DFT results

zinc monosulfide in No. 216, substitutional P on the S site at the (111) intrinsic stacking fault, defect charge of -1 / PBEsol on r2SCAN geometries (remark: not checked against measurements) / segregation energy (on the site nearest the fault plane, negative if bound, from the side of the polar fault on which the guest's energy is lower): 0.027 eV / segregation energy (on the lowest site near the fault, negative if bound, from the side of the polar fault on which the guest's energy is lower): 0.005 eV
Zn_Ni defect 1.4 Å beneath the Al-terminated (100) surface of NiAl / BEEF-vdW on rescaled rev-vdW-DF2 geometries (remark: the same calculation in rev-vdW-DF2 missed its lab check on pure metals) / segregation energy (from the like site 4.3 Å deep, negative if this site is favored): -0.05 eV
boron monophosphide in No. 216, Zr solute atom at an B lattice site, coherent TB on (111),, rotation twin, q = +1 / r2SCAN (VASP) (remark: not checked against measurements; uncertain by about 0.005 eV from the potential step across the fault) / segregation energy (on the site nearest the fault plane, negative if bound, from the side of the polar fault on which the guest's energy is lower): 0.239 eV / segregation energy (on the lowest site near the fault, negative if bound, from the side of the polar fault on which the guest's energy is lower): -0.081 eV
platinum in No. 225, substitutional Si on the Pt site at the (111) intrinsic stacking fault / r2SCAN (remark: not checked against measurements; a lower structure may be missing) / segregation energy (on the site nearest the fault plane, negative if bound): -0.099 eV
Rh in place of one Si atom 0.6 Å below the Ni-terminated δ-Ni2Si(100) surface, axes b < a < c / r2SCAN+rVV10 on rescaled rev-vdW-DF2 geometries (remark: the same calculation in rev-vdW-DF2 missed its lab check on pure metals) / segregation energy (from the like site 3.5 Å deep, negative if this site is favored): -0.19 eV
substitutional Sc at the Si site 0.6 Å below the Co/Si-terminated CoSi(100) surface / RPBE on rescaled rev-vdW-DF2 geometries (remark: the same calculation in rev-vdW-DF2 missed its lab check on pure metals) / segregation energy (from the like site 4.4 Å deep, negative if this site is favored): -0.88 eV
As in place of one Ti atom 1.0 Å below the Si-terminated C49-TiSi2(021) surface, axes a < c < b, As relaxes off the site / r2SCAN+rVV10 on rescaled rev-vdW-DF2 geometries (remark: the same calculation in rev-vdW-DF2 missed its lab check on pure metals; the real surface would probably be partly covered by its own adatoms; reference state: metastable, as a structure with a displaced host atom lies lower) / segregation energy (from the like site 4.5 Å deep, negative if this site is favored): -2.11 eV
Ga in place of one Sc atom in the top plane of the Sc-terminated ScSi(010) surface, axes c < a < b / rev-vdW-DF2 (remark: this method missed its lab check on pure metals; run without spin, though it may be magnetic; reference state: run without spin, though it may be magnetic) / segregation energy (from the like site 4.8 Å deep, negative if this site is favored): -1.02 eV